crystal & space group & case & theory & largest lasting magnetic moment of any d shell in the paramagnetic regime [Bohr magnetons] & maximum instantaneous local moment of a d shell [Bohr magnetons] \\
\hline
NiTa2O6 & P42/mnm & Rh substituting for Ni, 1 in 4 & PBEsol+DMFT & 1.871 & 1.912 \\
Mn3Sn & P6_3/mmc, No. 194 & Lu_Mn, 1 in 18 & PBEsol+DMFT & 2.338 & 2.874 \\
ScZrRu2 & Fm-3m & - & PBEsol+DMFT & 0.069 & 1.444 \\
Fe2CoPdNi2 & C2/m, No. 12 & - & PBEsol+DMFT & 2.155 & 2.555 \\